Computed values

According to GFN1-xTB (tight binding), GeSi5 in P3m1 (at 1 GPa) has a lowest optical-branch frequency at the BZ center (negative for an imaginary mode) of 50.88 cm-1.
At the SevenNet-l3i5 (machine-learned potential) level, In2Hf2O7 in C2/m shows a lowest optical-branch frequency at the BZ center (negative for an imaginary mode) of 44.14 cm-1.
According to WC, LiCaSb in P4/nmm has a lowest optical-branch frequency at the BZ center (negative for an imaginary mode) of 79.22 cm-1.
At the PBE+D3(BJ) level, ZnCl2 in R-3m (at a pressure of 1.5 GPa) shows a lowest optical-branch frequency at the BZ center (negative for an imaginary mode) of 129.1 cm-1 and an average electronic part of the relative permittivity of 3.719.
At the PET-OMat-S (machine-learned potential) level, Al2Cu in P4/mmm shows a lowest optical-branch frequency at the BZ center (negative for an imaginary mode) of 142.6 cm-1.
At the DFT-LDA level, WMo in Cmmm shows a lowest optical-branch frequency at the BZ center (negative for an imaginary mode) of 144.5 cm-1.
According to r2SCAN meta-GGA, a two-dimensional (2D) nanosheet of BiTeI (both in-plane lattice constants changed by -1%) has a lowest optical-branch frequency at the BZ center (negative for an imaginary mode) of 61.21 cm-1.
At the GGA-PBE level, NiAs-type MoN in P63/mmc (-4.5% uniaxial strain along [1-100], other dimensions held) shows a lowest optical-branch frequency at the BZ center (negative for an imaginary mode) of 151.7 cm-1.
At the PET-MAD-S 1.6 (machine-learned potential) level, ordered Sn0.25Si0.75 in P3m1 (uniaxial [1-100] strain of +1.2%) shows a lowest optical-branch frequency at the BZ center (negative for an imaginary mode) of 81.30 cm-1.
According to revPBE, HfSrP2 in R-3m (at a pressure of 1 GPa) has a lowest optical-branch frequency at the BZ center (negative for an imaginary mode) of 99.02 cm-1.
According to SevenNet-0 (machine-learned potential), YSiGeTaO8 in I-4m2 has a lowest optical-branch frequency at the BZ center (negative for an imaginary mode) of 106.3 cm-1.
At the PET-MAD-S 1.6 (machine-learned potential) level, Nb6CN5 in P2/m shows a lowest optical-branch frequency at the BZ center (negative for an imaginary mode) of -237.7 cm-1.
According to PET-MAD-S 1.6 (machine-learned potential), fluorite-type CoSi2 (-1.5% (110) biaxial strain) has a lowest optical-branch frequency at the BZ center (negative for an imaginary mode) of 306.0 cm-1.
According to PET-OMat-S (machine-learned potential), AlCuBaH6 in F-43m has a lowest optical-branch frequency at the BZ center (negative for an imaginary mode) of 104.1 cm-1.
According to DFT-LDA, Sb2Te3 in R-3m (uniaxial [11-20] strain of +0.75%) has a lowest optical-branch frequency at the BZ center (negative for an imaginary mode) of 52.56 cm-1.
According to PET-OMAD-S (machine-learned potential), ordered Cd0.5Hg0.5Se0.5Te0.5 in P3m1 has a lowest optical-branch frequency at the BZ center (negative for an imaginary mode) of 20.02 cm-1.
According to MACE-MPA-0 (machine-learned potential), C15 LaNi2 in Fd-3m (+0.5% biaxial strain in the (111) plane) has a lowest optical-branch frequency at the BZ center (negative for an imaginary mode) of 89.12 cm-1.
According to LDA+SOC, Si2GeSn in P3m1 (at 2 GPa) has a lowest optical-branch frequency at the BZ center (negative for an imaginary mode) of 45.25 cm-1.
At the PET-OMat-S+D3(BJ) (machine-learned potential) level, HgTe in P3221 (-1% (0001) biaxial strain) shows a lowest optical-branch frequency at the BZ center (negative for an imaginary mode) of 28.74 cm-1.
According to PET-OMat-S (machine-learned potential), NiCoRuNb in Pmmm has a lowest optical-branch frequency at the BZ center (negative for an imaginary mode) of 161.8 cm-1.
At the MACE-MPA-0 (machine-learned potential) level, NbHfO4 in P-4m2 shows a lowest optical-branch frequency at the BZ center (negative for an imaginary mode) of 60.41 cm-1.
According to MACE-MPA-0 (machine-learned potential), NaKO in F-43m has a lowest optical-branch frequency at the BZ center (negative for an imaginary mode) of 160.4 cm-1.
At the PET-MAD-S 1.6 (machine-learned potential) level, B2CS in R3m shows a lowest optical-branch frequency at the BZ center (negative for an imaginary mode) of 283.2 cm-1.
According to PET-OMAD-S (machine-learned potential), Al2B2N3Sb in Amm2 has a lowest optical-branch frequency at the BZ center (negative for an imaginary mode) of -148.3 cm-1.